DFT results

We ran HSE12s+SOC on the (100) surface of WMoCr (P4/nmm) (6.1 Å film) (remark: doubtful: it includes the strain energy of another functional's geometry) and found that its surface energy is 3.84 J/m2.

We ran DFT-LDA on rhombohedral Sn4Co3(10-11) surface (R-3m, no. 166) (10.3 Å slab) (remark: doubtful: it includes the strain energy of another functional's geometry) and found that its surface energy is 1.32 J/m2.

When cubic Cr3W(110) surface (Fm-3m, no. 225) (4.1 Å slab) is calculated with PET-OMat-S (machine-learned potential), the surface energy is 3.06 J/m2.

When the (010) surface of AuCu4 (Immm) (3.5 Å film) is calculated with GGA-PBEsol, the surface energy is 1.66 J/m2. Experimentally, Cu0.8Au0.2 (alloy) has a mean surface energy of 1.16 J/m² (1123 K).

We ran MACE-MPA-0 (machine-learned potential) on β-dichromium nitride(10-10) surface (P-31m, no. 162) (16.3 Å slab) and found that its surface energy is 2.58 J/m2.

When the (100) surface of HgP2 (P43212) (7.9 Å film) is calculated with vdW-DF (remark: doubtful: it includes the strain energy of another functional's geometry), the surface energy is 0.71 J/m2.

We ran PET-OMAD-S (machine-learned potential) on the (110) surface of Au3Ag2 (P4/m) (18.0 Å film) and found that its surface energy is 1.27 J/m2.

We ran MS1 on monoclinic GaInTe3(100) surface (C2, no. 5) (19.1 Å slab) (remark: doubtful: it includes the strain energy of another functional's geometry) and found that its surface energy is 0.42 J/m2.

We ran EAM (force field) on the (110) surface of Ti5Co4Cu (P4/mmm) (6.2 Å film) and found that its surface energy is 1.68 J/m2.

We ran PET-OMat-S (machine-learned potential) on tetragonal CuPd4(110) surface (I4/mmm, no. 139) (7.7 Å slab) and found that its surface energy is 1.52 J/m2.

When the (100) surface of NaCuZrTe3 (Pnma) (14.7 Å film) is calculated with GGA-PBEsol, the surface energy is 0.19 J/m2.

When tetragonal TaSiP(100) surface (P4/nmm, no. 129) (10.2 Å slab) is calculated with mBEEF (remark: doubtful: it includes the strain energy of another functional's geometry), the surface energy is 2.00 J/m2.

When tetragonal SnPt2LaP(110) surface (P4/nmm, no. 129) (8.9 Å slab) is calculated with r²SCAN, the surface energy is 0.97 J/m2.

We ran GGA-PBEsol on trigonal ordered Cd0.5Hg0.5S0.5Se0.5(11-20) surface (P3m1, no. 156) (10.6 Å slab) and found that its surface energy is 0.25 J/m2.

We ran DFT-LDA on tetragonal ZnHf5(110) surface (P4/mmm, no. 123) (4.4 Å slab) (remark: doubtful: it includes the strain energy of another functional's geometry) and found that its surface energy is 1.97 J/m2.

When tetragonal In3ZnSr4(110) surface (P4/mmm, no. 123) (13.9 Å slab) is calculated with r²SCAN, the surface energy is 0.56 J/m2.

We ran r²SCAN+SOC on monoclinic ordered In0.25Al0.75As0.25Sb0.75(010) surface (Cm, no. 8) (8.7 Å slab) (remark: doubtful: it includes the strain energy of another functional's geometry) and found that its surface energy is 0.56 J/m2.

We ran r²SCAN on tetragonal ZnAgMg2Ba(100) surface (I4mm, no. 107) (9.1 Å slab) and found that its surface energy is 0.67 J/m2.

When orthorhombic Al5NiPdSr(010) surface (Imm2, no. 44) (10.8 Å slab) is calculated with r²SCAN, the surface energy is 1.39 J/m2.

We ran GGA-PBEsol on tetragonal GaAg8(110) surface (I4/mmm, no. 139) (12.1 Å slab) and found that its surface energy is 1.14 J/m2.

When trigonal Sn6In2CuAu3(10-10) surface (P-3m1, no. 164) (11.4 Å slab) is calculated with rev-vdW-DF2 (remark: doubtful: it includes the strain energy of another functional's geometry), the surface energy is 0.61 J/m2.

We ran r²SCAN on monoclinic Al9Nb2Ta(100) surface (C2/m, no. 12) (8.6 Å slab) and found that its surface energy is 2.43 J/m2.

We ran vdW-DF3-opt1 on rhombohedral Ru5Mo2(11-20) surface (R-3m, no. 166) (6.7 Å slab) (remark: doubtful: it includes the strain energy of another functional's geometry) and found that its surface energy is 3.02 J/m2.

We ran GGA-PBEsol on monoclinic Zn6Ag3Au2(100) surface (C2/m, no. 12) (18.7 Å slab) and found that its surface energy is 0.85 J/m2.

When orthorhombic Sn2HfGeO8(100) surface (Cmmm, no. 65) (9.9 Å slab) is calculated with HISS+SOC (remark: doubtful: it includes the strain energy of another functional's geometry), the surface energy is 1.31 J/m2.

When tetragonal InMnTi2(110) surface (P4/mmm, no. 123) (4.3 Å slab) is calculated with r²SCAN, the surface energy is 1.78 J/m2.

We ran GGA-PBEsol on cubic Sn2Ca6O(111) surface (Fm-3m, no. 225) (11.2 Å slab) and found that its surface energy is 0.90 J/m2.

We ran EAM (force field) on tetragonal CuPt2Ti(100) surface (I4/mmm, no. 139) (5.8 Å slab) and found that its surface energy is 2.13 J/m2.

We ran SevenNet-l3i5 (machine-learned potential) on monoclinic SnPb4Se2Te3(010) surface (C2/m, no. 12) (8.9 Å slab) and found that its surface energy is 0.20 J/m2.

We ran r²SCAN on tetragonal Al2Au2Zr(100) surface (P4/nmm, no. 129) (6.1 Å slab) and found that its surface energy is 1.48 J/m2.

When hexagonal Cd2Ho(11-20) surface (P6/mmm, no. 191) (4.9 Å slab) is calculated with GGA-PBEsol (remark: doubtful), the surface energy is 0.95 J/m2.

We ran r²SCAN on monoclinic VRb2F2Cl4(110) surface (C2/m, no. 12) (16.8 Å slab) and found that its surface energy is 0.09 J/m2.